Substitutional yttrium on the aluminum site complexed with substitutional zirconium on the aluminum site in wurtzite AlN (charge +1, atom: N with 2 Al at 1.87 to 1.88 Å, 1 Zr at 2.03 Å and 1 Y at 2.19 Å, 2.0 Å from the defect) was studied in PBEsol ΔSCF on r²SCAN geometries (remark: such values missed their lab check), where its ΔBE(N 1s) vs. defect-free bulk equals 0.27 eV.
Within rev-vdW-DF2, the band of the symmetric In-O stretch of OH bonded to In (mixed with the bend of OH bonded to In and Si; one mode per cell) at the reacting site before the step In-O-H* + HfCl4 → In-O-HfCl3* + HCl (earlier: InMe3 binds at O-H and loses Me as CH4, then H2O replaces the grafted group's Me with OH, releasing CH4 (twice)) on α-cristobalite SiO2(101) with 4.9 single silanols per nm² (1.6 nm² cell) is found to have a mean internuclear distance r of the bonds taking part in the stretch of 2.030 Å.